| Compound | Symmetry | Method | Remark | r2SCAN+U anisotropy ratio (max/min) of the lattice thermal conductivity at 300 K | Lattice thermal conductivity κ_l along the lowest-conductivity direction, calculated with r²SCAN+U at 300 K [W/m-K] | r2SCAN+U BTE lattice thermal conductivity κ_lat at 300 K, averaged over x, y and z [W/m-K] |
|---|---|---|---|---|---|---|
| La₃VO₆ | Cmc2₁ | Boltzmann equation in r2SCAN+U | without scattering by spins | 1.6 | 2.13 | 2.68 |